Computed values

PBEsol run on LaTiAl4 (P6/mmm) finished: cell length a = 4.450 angstrom, lattice parameter c = 6.873 angstrom, mass density = 4.151 g cm⁻³, average nearest-neighbor distance = 2.746 angstrom, shortest nearest-neighbor distance = 2.569 angstrom
PBEsol run on wurtzite ZnSe (P63mc), N substituting for Se, 1 in 18 finished: cell length a = 3.923 angstrom, lattice parameter c = 6.455 angstrom, average distance from the impurity site to the 4 nearest atoms = 1.951 angstrom, relative change in volume per atom = -3.603 %
PBE run on zinc blende SnGe, substitutional Bi on the Sn site, substituted fraction x = 1/16 finished: cell length a = 6.237 angstrom, average distance from the impurity site to the 4 nearest atoms = 2.810 angstrom, relative change in volume per atom = 1.534 %
PBEsol run on Na3LiAgCl3Br2 (Imm2, #44) finished: cell length a = 3.967 angstrom, lattice parameter b = 5.608 angstrom, lattice parameter c = 19.70 angstrom, mass density = 3.409 g cm⁻³, average nearest-neighbor distance = 2.747 angstrom, shortest nearest-neighbor distance = 2.680 angstrom